Formula & Space group & System & Theory & Remark & Result \\
\hline
monoclinic Co$_{2}$Ni$_{3}$Al$_{2}$ & C2/m & - & DFT (PBEsol) & - & V/N 11 A^3/atom \\
Ba2CrO3F & P4/nmm & (100) surface, 7.9 Å film & DFT (r2SCAN) & - & maximum atom-resolved spin moment 2.462 Bohr magnetons \\
rhombohedral ScPdCuNi$_{3}$ & R3m & - & DFT (LDA) & doubtful: it includes the strain energy of another functional's geometry & ΔH$_{f}$ -0.4 eV atom⁻¹ \\
orthorhombic Ba$_{2}$Ti$_{2}$Fe$_{2}$As$_{4}$O & Fmmm & sulfur-for-arsenic substitution (next to 4 Ti), site fraction 1/12 & DFT (PBEsol) & - & substitution energy E$_{sub}$ -1.2 eV \\
Cd2Hg2STe3 & Pmm2 & - & DFT (PBEsol) & - & lattice parameter a 4.496 Å; b lattice parameter 4.497 Å; unit-cell edge length c 12.59 Å \\
SnGeC2 & Amm2 & - & hybrid DFT (HSE06) & - & calculated E$_{gap}$ 0.7 eV \\
monoclinic Ni$_{6}$Au$_{2}$Sn$_{9}$Pb$_{3}$ & Pm & - & DFT (PBEsol) & - & ΔH$_{f}$ -0.2 eV atom⁻¹ \\
tetragonal MgZnSn$_{2}$As$_{4}$ & I$\bar{4}$ & indium-for-magnesium substitution, site fraction 1/5 & DFT (PBEsol) & doubtful & substitution energy E$_{sub}$ 0.9 eV \\
monoclinic PtAuBi$_{6}$ & C2/m & - & hybrid DFT (HSE06) & - & density of states within about 0.4 eV of the Fermi energy 0.420 states/eV per atom \\
tetragonal Mg$_{2}$Y & I4$_{1}$/amd & (001) face, 6.9 Å thick film & mBEEF & - & E$_{vac}$ − E$_{F}$ 2.9 eV \\
monoclinic Sc$_{3}$In$_{3}$Ga$_{2}$N$_{8}$ & P2/m & silicon-for-gallium substitution (site 2 of 2), site fraction 1/4 & r2SCAN+D3(BJ)-ATM & doubtful & substitution energy E$_{sub}$ 0.5 eV \\
FePdNi2N & P4/mmm & Al substituting for Fe, 1 in 6 & PBEsol+DMFT & - & largest screened d-shell local moment in the paramagnetic phase 2.588 Bohr magnetons; instantaneous d-shell moment (maximum over sites) 2.804 Bohr magnetons \\
cubic Pd$_{3}$Sn$_{2}$S$_{2}$ & I2$_{1}$3 & bismuth-for-tin substitution, site fraction 1/8 & hybrid DFT (HSE06) & - & substitution energy E$_{sub}$ 0.1 eV \\
orthorhombic Mo$_{2}$RhNi & Pmmm & (110) face, 8.8 Å thick film & HISS & - & E$_{vac}$ − E$_{F}$ 4.8 eV \\
trigonal CsCrVCl$_{6}$ & P312 & - & DFT (r2SCAN) & - & lattice parameter a 6.281 Å; unit-cell edge length c 7.921 Å \\
hexagonal BaPt$_{3}$Cu$_{2}$ & P6/mmm & neutral hydrogen interstitial defect, 36-atom simulation cell, with respect to the elemental phases & vdW-DF2 & doubtful: it includes the strain energy of another functional's geometry & ΔE$_{f}$ 0.8 eV \\
Cs2TaI6 & Fm-3m & (111) surface, 13.1 Å film & optPBE-vdW & - & E$_{vac}$ − E$_{F}$ 4.0 eV \\
FeSi-type PtAl & - & silver-for-platinum substitution, site fraction 1/16 & DFT (r2SCAN) & - & density of states within about 0.4 eV of the Fermi energy 0.115 states/eV per atom \\
tetragonal MgRu$_{2}$Al$_{3}$ & P4/mmm & (110) face, 8.7 Å thick film & HISS & doubtful: it includes the strain energy of another functional's geometry & surface energy 2.0 J/m² \\
trigonal MgCd$_{3}$STe$_{3}$ & P3m1 & selenium-for-sulfur substitution, site fraction 1/4 & r2SCANh & - & calculated largest energy gap near the Fermi level 1.803 eV; calculated HOMO-LUMO energy gap ΔE$_{HL}$ 1.803 eV \\
monoclinic MgSn$_{4}$Te$_{5}$ & C2/m & neutral tin-site vacancy (site 1 of 2), 30-atom simulation cell, with respect to the elemental phases & PET-OMat-S (machine-learned potential) & - & ΔE$_{f}$ 0.5 eV \\
tetragonal In$_{2}$Ga$_{2}$AlAs$_{5}$ & I$\bar{4}$m2 & (100) face, 6.2 Å thick film & DFT (r2SCAN) & - & electron affinity χ 4.7 eV \\
alpha-Sr$_{2}$VO$_{4}$ & - & ruthenium-for-vanadium substitution, site fraction 1/5 & DFT (r2SCAN) & doubtful & lattice parameter a 3.799 Å; unit-cell edge length c 12.74 Å; ⟨d⟩ from the doped site to its 6 NNs 2.011 Å; relative variation of the volume per atom 0.567 % \\
hexagonal Laves phase Be$_{2}$W & - & zirconium-for-tungsten substitution, site fraction 1/12 & DFT (r2SCAN) & - & density of states within about 0.4 eV of the Fermi energy 0.273 states/eV per atom \\
Ga6PAs5 & Pm & Te substituting for As (site 3 of 5), 1 in 10 & DFT (r2SCAN) & doubtful & substitution energy E$_{sub}$ 1.2 eV \\
orthorhombic CsAsS$_{3}$ & Immm & - & DFT (PBEsol) & - & ΔH$_{f}$ -0.5 eV atom⁻¹ \\
Hf$_{2}$TiS$_{4}$Se$_{2}$ & - & isolated sheet & DFT (PBEsol) & - & valence band maximum below the vacuum level 5.7 eV \\
monoclinic Au$_{8}$Al & C2/m & (100) face, 13.2 Å thick film & MACE-MPA-0 (machine-learned potential) & - & surface energy 0.8 J/m² \\
monoclinic Sn$_{2}$PtSe$_{4}$S$_{2}$ & C2/m & - & rev-vdW-DF2 & doubtful & m$_{e}$* 0.32 mₑ \\
RbHgBr3 & C2/m & - & DFT (PBEsol) & - & V/N 36 A^3/atom \\
Y2PdAuAl4 & Amm2 & - & DFT (r2SCAN) & - & density of states within about 0.4 eV of the Fermi energy 0.264 states/eV per atom \\
monoclinic MgY$_{3}$Rh$_{8}$ & Cm & neutral rhodium-site vacancy (site 1 of 4), 36-atom simulation cell, with respect to the elemental phases & DFT (PBEsol) & - & ΔE$_{f}$ 1.9 eV \\